Calculated properties

At the level of a mean-field microkinetic model on r²SCAN+rVV10//rev-vdW-DF2 (worse than guessing on published processes), thermal ALD of CuAl2 on Al/Cu-terminated θ-CuAl2(101) from [Cu(Me-amd)]2, then Al(CH3)3 (doses: 10 Pa for 2 s then 100 Pa for 10 s, with 5 s purges, Me-amd: N,N'-dimethylacetamidinate) (remark: this model missed its lab check; growth from the precursor alone may be false; the precursor already loosens a ligand as it lands; the model has no sink for the precursor's carbon, so any that stays limits growth; saturation is unsure, as dense layers rebuild the surface; no growth of CuAl2, with solid C favoured; that may be false, as this functional puts deposition too far uphill) shows a net Al growth per cycle at 100 °C of 0.00 atoms/nm² and a net Cu growth per cycle at 100 °C of 0.00 atoms/nm².
According to a mean-field microkinetic model on rev-vdW-DF2 (worse than guessing on published processes), Ni2Al3 by thermal atomic layer deposition, Ni(CH2CHCH2)Cp, AlI3, H2 (ABC sequence), on Al-terminated Ni2Al3(10-11) (doses: 10 Pa for 2 s then 100 Pa for 10 s then 100 Pa for 10 s, with 5 s purges) (remark: this model missed its lab check; growth from the precursor alone may be false; the model has no sink for the precursor's carbon, so any that stays limits growth; by-products leave only because the model's crowding weakens their binding; self-limited growth, off the film's composition, with solid C favoured) has a net Al growth per cycle at 400 °C of 0.49 atoms/nm² and a net Ni growth per cycle at 400 °C of 0.49 atoms/nm².
At the level of a mean-field microkinetic model on r²SCAN+rVV10//rev-vdW-DF2 (worse than guessing on published processes), thermal ALD of CuAl on Al/Cu-terminated η2-CuAl(001) (axes b < c < a) from [Cu(Me-amd)]2, then Al(N(CH3)2)3, then H2 (doses: 10 Pa for 2 s then 100 Pa for 10 s then 100 Pa for 10 s, with 5 s purges, Me-amd: N,N'-dimethylacetamidinate) (remark: this model missed its lab check; growth from the precursor alone may be false; the precursor already loosens a ligand as it lands; the model has no sink for the precursor's carbon, so any that stays limits growth; the cycles deposit an excess of the co-reactant's metal, off the film's composition, with solid AlN favoured; the co-reactant alone keeps depositing its own metal) shows a net Al growth per cycle at 300 °C of 1000 atoms/nm² and a net Cu growth per cycle at 300 °C of 2.8 atoms/nm².